Calculated properties

Q: What does r²SCAN give for PdCu$_{2}$Zn$_{6}$ in P$\bar{6}$2m, No. 189?
A: The states at the Fermi level is 0.29 per eV per atom.

Q: What does r2SCAN+rVV10 give for La$_{8}$GeAs$_{5}$ in I$\bar{4}$, No. 82?
A: The mean Bader charge (La) is 1.35 e, the mean Bader charge (Ge) is -1.86 e and the mean Bader charge (As) is -1.78 e.

Task: estimate the r²SCAN result for LiNbO3-type ZnSnO$_{3}$.
Answer: r2SCAN gap without the coupling 2.00 eV
When it is measured, the band gap is 3.4 eV.

Task: estimate the r²SCAN result for Sr$_{4}$ZnIn$_{2}$ in R$\bar{3}$m, No. 166.
Answer: field gradient Vzz (Zn) 0.57 ×10²¹ V/m², field gradient's asymmetry (Zn) 0.00, quadrupole coupling size (Zn) 1.69 MHz, highest NQR line (Zn) 0.507 MHz, field gradient Vzz (In) 0.33 ×10²¹ V/m² and field gradient's asymmetry (In) 0.00